Computed values

Compound & System & Theory & Remark & Ea from the adsorbed state [eV] & Transition-state energy relative to the separated reactants [eV] \\
\hline
F/NH-terminated amorphous Si3N4 (4.3 F nm⁻², 4.3 NH nm⁻²) & reaction F* + BuSH → SBu* + HF (BuSH = butanethiol), slab cell with a surface area of 1.16 nm² & ωB97M-V//r2SCAN+rVV10 & r2SCAN+rVV10 missed its lab check on barriers; its edge-sharing tetrahedra may be unusually reactive; one patch of a glass that a learned potential made; the slab has a lower form & 1.96 & 1.19 \\